| compound | space group | theory | formation energy [eV/atom] | measured |
|---|---|---|---|---|
| InNb3O9 | P21 | r²SCAN | -2.66 | - |
| Cu$_{2}$CdSnTeSe$_{3}$ | Cm, no. 8 | r2SCAN+rVV10 | -0.38 | - |
| CaHPO4 | P1 | r²SCAN | -2.59 | CaHPO4 (P-1): formation enthalpy -435.2 kcal/mol (298 K) |
| HfTiS$_{6}$ | Pm, no. 6 | r2SCAN+rVV10 | -1.27 | - |
| BaMg2S3 | Immm | r²SCAN | -1.90 | - |
| Ba5(BO3)3Br | C2221 | r²SCAN | -3.00 | - |
| LiHo$_{3}$Ge$_{2}$O$_{8}$F$_{2}$ | C2/c, no. 15 | r²SCAN | -3.18 | - |
| LaVOS$_{2}$ | C2/m, no. 12 | r²SCAN | -2.37 | - |
| Pt$_{7}$Cu | Fm$\bar{3}$m, no. 225 | r²SCAN | -0.08 | - |
| CaSnSiO5 | C2/c | r²SCAN | -2.75 | - |
| TaMoO$_{4}$ | Cmmm, no. 65 | r2SCAN+U | -2.69 | - |
| Li$_{2}$PO$_{2}$N | Cmc2$_{1}$, no. 36 | r²SCAN | -2.05 | - |
| TaAs | I4$_{1}$md, no. 109 | r²SCAN | -0.64 | - |
| Ti$_{5}$CN$_{4}$ | R$\bar{3}$m, no. 166 | r²SCAN | -1.76 | - |
| TbMnO3 | Pnma | r2SCAN+U | -3.06 | - |
| La2SiO5 | P21/c | r²SCAN | -3.54 | - |
| RbInTe$_{2}$ | I4/mcm, no. 140 | r2SCAN+rVV10 | -0.90 | - |
| PtSiS | Pca2$_{1}$, no. 29 | r²SCAN | -0.83 | - |
| Sr$_{6}$Ta$_{2}$O$_{11}$ | P1, no. 1 | r²SCAN | -3.22 | - |
| AgCSO$_{3}$F$_{3}$ | R$\bar{3}$, no. 148 | r2SCAN+rVV10 | -1.35 | - |
| SrGaAlS$_{4}$ | P4/nbm, no. 125 | r²SCAN | -1.52 | - |
| AgScZrS$_{4}$ | Imma, no. 74 | r²SCAN | -1.62 | - |
| CsTiI$_{3}$ | C2/c, no. 15 | r2SCAN+U+rVV10 | -1.37 | - |
| CaSb$_{2}$F$_{8}$ | C2/m, no. 12 | r2SCAN+rVV10 | -2.97 | - |